Simulation summary

[DFT (r2SCAN)] Pr₂TiO₅ [#62]: volume = 15.2 A^3/atom
[r2SCAN+rVV10] Co₄Ni₃ [#166]: volume = 10.5 A^3/atom